formula, symmetry, theory, result
scheelite-type lithium lutetium fluoride, -, r²SCAN with spin–orbit coupling, VB spin splitting 0.00 meV; valence-band spin-splitting constant 0.00 eV Å; conduction-band spin splitting 0.00 meV; spin-splitting parameter α of the conduction band 0.00 eV Å
Ca₂Cu₇Zn, "P4̄m2, #115", DFT (r2SCAN), volume-normalised absorption cross-section of a small spherical particle in water over 400–700 nm 28 μm²/μm³; volume-normalised absorption cross-section of a small spherical particle in water over 700–1350 nm 2.6 μm²/μm³
Nb₂AlB₆, "P6/mmm, #191", DFT (r2SCAN), atomic volume 8.9 Å3/atom
Ti3MnC2As2, P3m1, DFT (r2SCAN), EFG tensor eigenvalue V_zz for Mn 0.17 ×10²¹ V/m²; Mn quadrupolar asymmetry parameter η_Q 0.00; modulus of the manganese nuclear quadrupole coupling e²Qq/h 1.33 MHz; highest NQR transition frequency for Mn 0.399 MHz
Cs₂NaYSb₂, "Ibam, #72", r²SCAN+rVV10, ΔE(VB1–VB2) 0.46 eV
C₃H₆N₁₀O₂, "Pc, #7", r²SCAN+rVV10 shifted to the HSE06 gap, "589 nm refractive index along an indicatrix axis inclined at 21° to a 1.49; n (E ∥ b, λ = 589 nm) 1.99; refractive index n for 589 nm light polarised at 17° to the c axis 2.20"
LaYPd, "P2₁/c, #14", DFT (r2SCAN), second-order elastic constant C11 67.7 GPa; second-order elastic constant C12 40.9 GPa; second-order elastic constant C13 38.7 GPa; second-order elastic constant C22 64.3 GPa; second-order elastic constant C23 40.4 GPa; second-order elastic constant C33 73.2 GPa
BaZnInBi₂, "C2/m, #12", r²SCAN+rVV10, R at λ = 450 nm 57 %; R at λ = 550 nm 51 %; R at λ = 633 nm 52 %; R at λ = 650 nm 52 %